First-principles data

- amorphous SiO2 with 4.1 OH per nm², surface O atom (bonded to H and Si, and to Al of the adsorbate; 0.5 Å below the adsorbate-free surface's top heavy atom) beside the adsorbed product of the step O-H* + O-AlMeCl* → (O)2AlCl* + CH4 (earlier: AlMe2Cl monomer binds at O-H and loses Me as CH4), coverage 0.69 per nm²: r2SCAN on r2SCAN+rVV10 geometries (remark: one small patch, and a learned potential made the glass; the surface is metastable, as it has a lower form; the product may have lower forms) initial-state Bader charge of O (no core hole) -1.50 e, O Bader charge (core-hole state, incl. hole charge) -0.92 e
- amorphous InGaZnO4 with 6.9 OH per nm², O atom (in ClMoO2; bonded to Mo; accepting an H bond from O; one of 2 alike) of the adsorbed product of the step O-H* + MoO2Cl2 → O-MoO2Cl* + HCl, coverage 0.86 per nm²: r2SCAN on r2SCAN+rVV10 geometries (remark: one small patch, and a learned potential made the glass; the surface is metastable, as it has a lower form; the product may have lower forms; less sure, as electrons probably drifted into a level that the hole pulls down) O Bader charge (core-hole state, incl. hole charge) -0.57 e, ΔN_Bader of the adsorbate (core-hole state minus ground state, overestimates charge transfer) 0.36
- hydroxyl-covered monoclinic HfO₂(1̄11) with OH densities of 2.3 nm⁻² (terminal) and 2.3 nm⁻² (bridging), surface O atom (bonded to 2 H and Hf; donating an H bond to O; 0.1 Å above the adsorbate-free surface's top heavy atom) beside reacted HCl (split into Cl (on Hf) and H (on O)), at a coverage of 0.76/nm²: r2SCAN on r2SCAN+rVV10 geometries (remark: other products may be lower) initial-state Bader charge of O (no core hole) -1.33 e, O Bader charge (core-hole state, incl. hole charge) -0.86 e
- monoclinic ZrO₂ (No. 14), Li-on-Zr substitution, charge -3, atom: O with 2 Zr at 1.97 to 2.05 Å and 1 Li at 2.02 Å, 2.0 Å from the defect: r2SCAN ground-state partial charge on oxygen from Bader analysis -1.27 e, Δq_Bader(O) relative to the pristine bulk 0.03 e
- clean (0001)-oriented α-Al₂O₃ surface, O atom (bonded to C, and to Al of the surface) of intact adsorbed acetone, at a coverage of 0.73/nm²: r2SCAN on r2SCAN+rVV10 geometries initial-state Bader charge of O (no core hole) -1.29 e